| Compound | Symmetry | Theory | Result |
|---|---|---|---|
| SrSn3Sb4 | Pnma | r2SCAN+rVV10 | sunlight absorbed by an opaque piece 51 %; daylight through a 10 nm film 16 %; width of hyperbolic range 0.00 eV; mean interband ε2 from 800 to 2500 nm 7.1 |
| Ti4AlC2P | P-6m2 | r2SCAN | electrons per atom (filled shells, Ti 3d) 2.8; band centre from the Fermi level (filled shells, Ti 3d) -2.39 eV; electrons per atom (filled shells, Al 3p) 2.3; band centre from the Fermi level (filled shells, Al 3p) -2.34 eV; electrons per atom (filled shells, C 2p) 3.4; band centre from the Fermi level (filled shells, C 2p) -3.27 eV |
| YMg4Co | Pmma, no. 51 | r2SCAN | magnetic moment 0.1 μB/atom |
| SrAg2V4O12 | P4/nbm, no. 125 | r2SCAN | electron mass (in the ab plane) 14 m_e; electron mass (along c) 7.8 m_e |
| RbPbMn2Br8 | P-3, no. 147 | r2SCAN+U+rVV10 | site moments (Pb) -0.09 μB; site moments (Mn) 4.31 μB |
| zinc citrate dihydrate (C12H14O16Zn3) | P-1, no. 2 | r2SCAN+rVV10 | bulk over shear modulus 1.61; longitudinal sound speed 3.95 km/s; transverse sound speed 2.30 km/s; mean sound speed 2.55 km/s; Debye temperature 363 K; minimum lattice thermal conductivity 1.1 W/(m K) |
| Cs2Al(NO3)5 | P3_121, no. 152 | r2SCAN | formation energy -0.9 eV/atom |
| Mo3Cr3Ge2 | Pmm2, no. 25 | r2SCAN | elastic constant (C44) 90.4 GPa; elastic constant (C55) 103 GPa; elastic constant (C66) 98.2 GPa |
| Zr5Pt | P4/mmm, no. 123 | r2SCAN | interband ε2 (3 eV) 14; interband ε2 (5 eV) 11 |
| LaMg11Cu | C2/m, no. 12 | r2SCAN | absorption of a small sphere in water (400 to 700 nm) 13 μm²/μm³; absorption of a small sphere in water (700 to 1350 nm) 2.8 μm²/μm³ |
| CaAuInAl | C2/m, no. 12 | r2SCAN | mean interband ε2 from 800 to 2500 nm 27 |
| Ra3Ga3NbSi2O14 | P321, no. 150 | r2SCAN | nearest neighbours (Si–O) 1.59 Å; nearest neighbours (Ga–O) 1.82 Å; nearest neighbours (Nb–O) 1.99 Å; nearest neighbours (Ra–O) 2.78 Å |
| Ga2AlVO6 | C2/c | HSE06 | calculated least direct gap 3.35 eV |
| Na2Co3Cl8 | R-3m, no. 166 | r2SCAN+U | field gradient Vzz (Na) -0.62 ×10²¹ V/m²; field gradient's asymmetry (Na) 0.00; quadrupole coupling size (Na) 1.55 MHz; highest NQR line (Na) 0.777 MHz; field gradient Vzz (Co) 8.28 ×10²¹ V/m²; field gradient's asymmetry (Co) 0.59 |
| Sm2Mo2C3 | C2/m, no. 12 | r2SCAN | absorption of a small sphere in water (400 to 700 nm) 14 μm²/μm³; absorption of a small sphere in water (700 to 1350 nm) 6.8 μm²/μm³ |
| Fr2NpO2Br4 | P2_1/c, no. 14 | r2SCAN+rVV10 | magnetic moment 0.0 μB/atom |
| Mg3Pd20Si6 | Fm-3m, no. 225 | r2SCAN | states at the Fermi level 0.36 per eV per atom |
| ScNbCo2 | P4/mmm, no. 123 | r2SCAN | mean interband ε2 from 800 to 2500 nm 20 |
| Nb2OF8 | P2/c | r2SCAN+rVV10 | elastic constant (C44) 4.6 GPa; elastic constant (C55) 9.5 GPa; elastic constant (C66) 10.4 GPa; elastic constant (C15) -8.0 GPa; elastic constant (C25) -1.7 GPa; elastic constant (C35) -3.3 GPa |
| FeGeP6 | C2/m, no. 12 | r2SCAN | shear modulus 90.5 GPa; Young's modulus 216 GPa; Poisson ratio 0.19; density 4.07 g/cm³; hydrostatic bulk modulus 117 GPa; universal anisotropy index 0.16 |
| LaAsSe | Cmce, no. 64 | r2SCAN+rVV10 | interband ε2 (3 eV) 7.9; interband ε2 (5 eV) 11 |
| TiVS2 | Pmma, no. 51 | r2SCAN | interband ε2 (3 eV) 8.1; interband ε2 (5 eV) 5.8 |
| Cs2NaNdI6 | Fm-3m, no. 225 | r2SCAN+rVV10 | distance to the next valence band 0.00 eV |
| CaCr2O4 | Cmcm | HSE06 | calculated band gap 4.3 eV |